## monoclinic ZrO2 (P21/c), Ir on Zr's site, charge -1
r2SCAN results
remark: such values missed their lab check, which had only other elements
initial-state Zr 3d core-level shift ΔEB with respect to the perfect crystal for the atom at 3.1 Å from the defect centre: -0.12 eV
initial-state Zr 3d core-level shift ΔEB with respect to the perfect crystal for the atom at 3.3 Å from the defect centre: -0.15 eV
initial-state chemical shift of the Zr 3d binding energy with respect to the defect-free host, averaged over 2 atoms located 3.4 Å from the center of the defect: -0.15 eV
initial-state Zr 3d core-level shift ΔEB with respect to the perfect crystal for the atom at 3.6 Å from the defect centre: -0.27 eV
initial-state Zr 3d core-level shift ΔEB with respect to the perfect crystal for the atom at 3.7 Å from the defect centre: -0.37 eV
initial-state Zr 3d core-level shift ΔEB with respect to the perfect crystal for the atom at 3.8 Å from the defect centre: -0.36 eV

## monoclinic ZrHfO4 (Pc), carbon–vacancy defect pair (CO–VO), polar orthorhombic structure, (001) planes alternately occupied by hafnium and zirconium, -2 charge state, first oxygen site having 2 Hf neighbors at 2.13–2.25 Å and 2 Zr at 2.13–2.26 Å, the second having 2 Hf at 2.12–2.24 Å and 2 Zr at 2.15–2.26 Å
r2SCAN results
remark: such values missed their lab check, which had only other elements
initial-state Zr 3d core-level shift ΔEB with respect to the perfect crystal for the atom at 1.7 Å from the defect centre: -1.42 eV
initial-state Zr 3d core-level shift ΔEB with respect to the perfect crystal for the atom at 1.8 Å from the defect centre: -1.57 eV
initial-state ΔEB(Hf 4f), defective minus perfect crystal, for a single atom 3.0 Å from the defect centre (lower signed value of 2 site types there): -0.74 eV
Hf 4f BE(defective) − BE(pristine), initial state only, single atom, higher-valued of 2 kinds of site at 3.0 Å from the defect centre: -0.66 eV
initial-state ΔEB(Hf 4f), defective minus perfect crystal, for a single atom 3.1 Å from the defect centre (lower signed value of 2 site types there): -0.83 eV
Hf 4f BE(defective) − BE(pristine), initial state only, single atom, higher-valued of 2 kinds of site at 3.1 Å from the defect centre: -0.47 eV